amorphous InGaZnO4 (cooled at 3 K/ps), O atom (bonded to 1 Ga and 2 Zn; to 1 Ga and 3 Zn without the defect; 1.93 Å from the defect) at interstitial H (charge +1; as a hydroxyl; nearest metals In at 2.6 Å, Zn at 2.6 Å, In at 2.6 Å, Ga at 2.7 Å and Zn at 2.9 Å) by r²SCAN (remark: such values missed their lab check; a learned potential made the glass; includes a lasting rearrangement of the glass) → NQCC C_Q for ¹⁷O 4.15 MHz, quadrupolar asymmetry parameter η_Q 0.69